DFT results

* WO3N2H4 in P3221, no. 154: r²SCAN+U+rVV10 valence-band separation Ev1 − Ev2 0.07 eV
* CuMgAuO4 in Imma, no. 74: r²SCAN valence-band separation Ev1 − Ev2 0.32 eV
* SrSeO4 in Cmcm, no. 63: r²SCAN valence-band separation Ev1 − Ev2 0.00 eV
* AgAlBrCl3 in P1, no. 1: r²SCAN+rVV10 valence-band separation Ev1 − Ev2 0.10 eV